Compound; System; Functional; Remark; Result
amorphous SiO2 film surface with an areal OH density of 4.1/nm²; "reaction O-H* + HfCp(NMe2)3 → O-Hf(C5H5)(NMe2)2* + HNMe2 (HfCp(NMe2)3 = (cyclopentadienyl)tris(dimethylamido)hafnium) at a full inhibitor layer of 1,2,4-triazole (bound by triazole + OH* → C2H2N3* + H2O; 3.4 per nm²), less one molecule per cell,, supercell area 1.45 nm², p_gas = 10 Pa"; transition-state theory on optB88-vdW//r2SCAN+rVV10; "not checked against measurements; from a constrained structure, not a true saddle; one patch of a glass that a learned potential made; the slab has a lower form; with estimated vibrations"; "Arrhenius E_a of the reaction from the adsorbed state at 250 °C 0.49 eV; log10 of the surface reaction rate constant relative to the adsorbed state, k in s⁻¹, T = 250 °C 5.5; log10 of the rate constant of the reverse reaction in s⁻¹ at 250 °C 0.7; log10 of the probability of reaction per gas-surface collision at 250 °C -3.3"
amorphous Si3N4 surface with 4.3 NH2 nm⁻² and 4.3 NH nm⁻²; "reaction N-H* + MoO2Cl2 → N-MoO2Cl* + HCl at a full inhibitor layer of acetic acid (bound by AcOH + NH2* → C2H3O2* + NH3; 4.3 per nm²), supercell area 1.16 nm², p_gas = 10 Pa"; transition-state theory on ωB97M-V//r2SCAN+rVV10; "not checked against measurements; its edge-sharing tetrahedra may be unusually reactive; one patch of a glass that a learned potential made; the slab has a lower form; with estimated vibrations"; "Arrhenius E_a of the reaction from the adsorbed state at 400 °C 1.62 eV; log10 of the surface reaction rate constant relative to the adsorbed state, k in s⁻¹, T = 400 °C 1.1; log10 of the rate constant of the reverse reaction in s⁻¹ at 400 °C 6.6; Arrhenius activation energy for desorption of the gaseous product at 400 °C 0.32 eV; lg(k_des/s⁻¹) for gaseous product desorption, T = 400 °C 12.6; log10 of the probability of reaction per gas-surface collision at 400 °C -8.1"
Ru (0001), bare; "reaction Hf(NMe2)4 → C8H23HfN4* + H* (by C-H scission; Hf(NMe2)4 = tetrakis(dimethylamido)hafnium) at a full inhibitor layer of iodoethane (bound by EtI → C2H4* + I* + ½ H2; 2.5 per nm²), supercell area 1.57 nm², p_gas = 10 Pa"; transition-state theory on optB88-vdW//r2SCAN+rVV10; "not checked against measurements; with estimated vibrations"; "Arrhenius E_a of the reaction from the adsorbed state at 250 °C 0.65 eV; log10 of the surface reaction rate constant relative to the adsorbed state, k in s⁻¹, T = 250 °C 2.4; log10 of the rate constant of the reverse reaction in s⁻¹ at 250 °C 10.9; log10 of the probability of reaction per gas-surface collision at 250 °C -7.4"
amorphous HfO2 film surface with an areal OH density of 6.7/nm²; reaction O-H* + BCl3 → O-BCl2* + HCl, supercell area 1.19 nm², p_gas = 10 Pa; transition-state theory on ωB97M-V//r2SCAN+rVV10; "r2SCAN+rVV10 missed its lab check on sticking probabilities; includes a surface proton's move; one patch of a glass that a learned potential made; the products lie above the transition state; the saddle covers only an earlier part of the step; with estimated vibrations"; "Arrhenius E_a of the reaction from the adsorbed state at 250 °C 0.34 eV; log10 of the surface reaction rate constant relative to the adsorbed state, k in s⁻¹, T = 250 °C 9.9"
Si(100)-(2×1):H with one H per dimer atom; reaction Si-H* + Ru(tmm)(CO)3 → Si-Ru(CO)3(tmm·H)* (Ru(tmm)(CO)3 = tricarbonyl(trimethylenemethane)ruthenium), supercell area 1.18 nm², p_gas = 10 Pa; transition-state theory on HSE06-D3(BJ)//r2SCAN+rVV10; "r2SCAN+rVV10 missed its lab check on sticking probabilities; from a constrained structure, not a true saddle; with estimated vibrations"; "Arrhenius E_a of the reaction from the adsorbed state at 250 °C 1.52 eV; log10 of the surface reaction rate constant relative to the adsorbed state, k in s⁻¹, T = 250 °C -0.9; log10 of the rate constant of the reverse reaction in s⁻¹ at 250 °C -3.8; log10 of the forward rate per site in s⁻¹ at 250 °C, ignoring the reverse reaction -9.9"
TiN(111) surface with a full O monolayer at bulk-continuation N sites, one in three O present as O-H; "reaction O-H* + MoO2Cl2 → O-MoO2Cl* + HCl at a full inhibitor layer of trimethoxy(propyl)silane (bound by Si(nPr)(OMe)3 + H* → SiC5H13O2* + CH4O; 1.8 per nm²), supercell area 1.62 nm², p_gas = 10 Pa"; transition-state theory on rev-vdW-DF2//r2SCAN+rVV10; "not checked against measurements; from a constrained structure, not a true saddle; other bonds change too; the adsorbed precursor is ionized, so this holds only at about one per cell; the products lie above the transition state; with estimated vibrations"; "Arrhenius E_a of the reaction from the adsorbed state at 400 °C 0.53 eV; log10 of the surface reaction rate constant relative to the adsorbed state, k in s⁻¹, T = 400 °C 8.0"
amorphous Al2O3 with 7.2 OH per nm²; "reaction [C6H5N]H* + Ru(EtCp)2 → [C6H5N]Ru(EtCp)* + EtCpH (Ru(EtCp)2 = bis(ethylcyclopentadienyl)ruthenium) at a full inhibitor layer of aniline (bound by aniline + OH* → C6H6N* + H2O; 4.5 per nm²), less one molecule per cell,, 1.11 nm² cell, gas at 10 Pa"; transition-state theory on HSE06-D3(BJ)//r2SCAN+rVV10; "not checked against measurements; a higher saddle may lie on the way; crowded by its periodic images; one patch of a glass that a learned potential made; the slab has a lower form; with estimated vibrations"; "Arrhenius E_a of the reaction from the adsorbed state at 250 °C 4.11 eV; log10 of the surface reaction rate constant relative to the adsorbed state, k in s⁻¹, T = 250 °C -27.7"
W (110), bare; "reaction HfCp(NMe2)3 → C11H22HfN3* + H* (by C-H scission; HfCp(NMe2)3 = (cyclopentadienyl)tris(dimethylamido)hafnium) at a full inhibitor layer of butyl(dimethylamino)dimethylsilane (bound by SiMe2(nBu)(NMe2) → SiC8H20N* + ½ H2; 2.0 per nm²), supercell area 1.48 nm², p_gas = 10 Pa"; transition-state theory on optB88-vdW//r2SCAN+rVV10; "not checked against measurements; with estimated vibrations"; "Arrhenius E_a of the reaction from the adsorbed state at 250 °C 1.56 eV; log10 of the surface reaction rate constant relative to the adsorbed state, k in s⁻¹, T = 250 °C -6.8; log10 of the probability of reaction per gas-surface collision at 250 °C -15.2"
Cu (111), bare; "reaction Hf(NMe2)4 → C8H23HfN4* + H* (by C-H scission; Hf(NMe2)4 = tetrakis(dimethylamido)hafnium) at a full inhibitor layer of 1,3-dimethylimidazol-2-ylidene (bound by IMe → C5H7N2* + ½ H2; 3.4 per nm²), supercell area 1.48 nm², p_gas = 10 Pa"; transition-state theory on optB88-vdW//r2SCAN+rVV10; "not checked against measurements; its electronic state is in doubt; the inhibitors move aside, over an unknown barrier; with estimated vibrations"; "Arrhenius E_a of the reaction from the adsorbed state at 250 °C 1.99 eV; log10 of the surface reaction rate constant relative to the adsorbed state, k in s⁻¹, T = 250 °C -9.3; log10 of the probability of reaction per gas-surface collision at 250 °C -20.4"
hydroxylated monoclinic ZrO2(-111), with 4.5 bridging OH per nm²; reaction O-H* + hexyne → O-(hexyne·H)* (hexyne = 3-hexyne), 1.33 nm² cell, gas at 10 Pa; transition-state theory on optB88-vdW//r2SCAN+rVV10; "r2SCAN+rVV10 missed its lab check on sticking probabilities; a lower path may exist"; "Arrhenius E_a of the reaction from the adsorbed state at 250 °C 1.12 eV; log10 of the surface reaction rate constant relative to the adsorbed state, k in s⁻¹, T = 250 °C 1.1; log10 of the rate constant of the reverse reaction in s⁻¹ at 250 °C 0.4; log10 of the forward rate per site in s⁻¹ at 250 °C, ignoring the reverse reaction -4.0"
wurtzite CoO(0001) with 5.7 bridging OH per nm² (a model of native cobalt oxide); "reaction O-H* + HfCl4 → O-HfCl3* + HCl at a full inhibitor layer of acetic acid (bound by AcOH + OH* → C2H3O2* + H2O; 5.7 per nm²), less one molecule per cell,, supercell area 1.40 nm², p_gas = 10 Pa"; transition-state theory on rev-vdW-DF2//r2SCAN+rVV10; "not checked against measurements; from a constrained structure, not a true saddle; the products lie above the transition state; this method nearly closes the oxide's gap; with estimated vibrations"; "Arrhenius E_a of the reaction from the adsorbed state at 250 °C 0.84 eV; log10 of the surface reaction rate constant relative to the adsorbed state, k in s⁻¹, T = 250 °C 5.0; log10 of the probability of reaction per gas-surface collision at 250 °C 0.0"